{"compound": "Hf(NMe2)4 adsorbed on bare WC(0001), ending in W", "system": "coverage 1.14 per nm², intact", "method": "rev-vdW-DF2", "remark": "at best metastable, as a reacted form is lower in r2SCAN+rVV10", "shortest bond from adsorbate N to surface W [Å]": 2.34}